Computed values

## Sc2Co5B4 in Fmmm
r2SCAN results
volume: 10.3 Å³/atom

## CaScMg2Au4 in R-3m
r2SCAN results
volume: 19.6 Å³/atom

## Ba4SrAg in P21/m
r2SCAN results
volume: 55.0 Å³/atom

## TiV4Mo5 in P4/mmm
r2SCAN results
volume: 14.6 Å³/atom

## VSbS2 in C2/c
r2SCAN results
volume: 20.8 Å³/atom

## RbPbIO6 in P6322
r2SCAN results
volume: 18.0 Å³/atom

## Ca7SnN6 in Ibam
r2SCAN results
volume: 16.9 Å³/atom

## Na2ScSbSe4 in P2/m
r²SCAN+rVV10 results
volume: 24.0 Å³/atom

## Ca2PtIn3 in P63/mmc
r2SCAN results
volume: 23.5 Å³/atom

## Ti2ZnGa3 in Cmmm
r2SCAN results
volume: 15.2 Å³/atom

## ZrICl2 in Cmcm
r²SCAN+rVV10 results
volume: 31.5 Å³/atom

## Y2Bi in I4/mmm
r²SCAN+rVV10 results
volume: 29.3 Å³/atom

## RbPb2BiCl8 in P2/m
r²SCAN+rVV10 results
volume: 32.3 Å³/atom

## SrAcGaS4 in P21/m
r²SCAN+rVV10 results
volume: 25.1 Å³/atom

## YSc2Zn in Immm
r2SCAN results
volume: 23.8 Å³/atom

## FePt12Ga3 in P4/mmm
r2SCAN results
volume: 14.9 Å³/atom

## SrSn5 in Immm
r2SCAN results
volume: 29.6 Å³/atom

## Na2ThGeSe4 in P2/m
r²SCAN+rVV10 results
volume: 25.7 Å³/atom

## Rb4Y3PuO8 in R-3m
r²SCAN+U results
volume: 17.5 Å³/atom

## MgZrPd6 in P4/mmm
r2SCAN results
volume: 15.6 Å³/atom

## BaAc2Pu3Te6 in C2/m
r²SCAN+rVV10 results
volume: 35.1 Å³/atom

## RaAl2Se4 in I422
r²SCAN+rVV10 results
volume: 29.8 Å³/atom

## Ba2AgZrS5 in Cmc21
r²SCAN+rVV10 results
volume: 25.0 Å³/atom

## TlSiF5 in Imm2
r2SCAN results
volume: 18.4 Å³/atom